DFT results

HSE06+D3(BJ) gives UO$_2$F$_2$ (R$\bar{3}$m) a calculated band gap of 5.0 eV.